Computed values

At the HSE06-D3(BJ) on r2SCAN+rVV10 geometries level, a parallel bilayer of GaSe-type AlSe on GaSe in AbbA CaaC stacking (stacking written from the bottom layer up, anion sites capitalized, lattice mismatch fully accommodated by strain) (remark: not checked against measurements; sensitive to the layer spacing, which this method didn't relax) shows an energy difference ΔE from the AbbA BccB stacking order of -0.61 meV per unit cell.

At the r2SCAN+rVV10 level, a bilayer of GaSe-type GaInSe2 (Se-In-Ga-Se from the bottom) on GaSe-type GaInSe2 (Se-Ga-In-Se from the bottom) in AbbA AbbA stacking (stacking sequence read from the bottom up, capital letters denote anions) (remark: not checked against measurements) shows an energy difference ΔE from the AbbA BccB stacking order of 71.39 meV per unit cell and an interlayer distance between facing atomic planes of 3.851 Å.